Calculated properties

## Si dangling bond (backed by one Ge, one O and one Si) with added CH3 near the interface of HfO2/SiO2 on Si0.75Ge0.25(001) strained to Si, 0.6 Å into Si₀.₇₅Ge₀.₂₅ from interface 1 (top (001) face of Si₀.₇₅Ge₀.₂₅, in contact with SiO₂)
DFT-r2SCAN results
remark: one site in one model; shallow levels aren't counted; a lower structure may be missing
stable charge across the gap of Si0.75Ge0.25: 0.00 e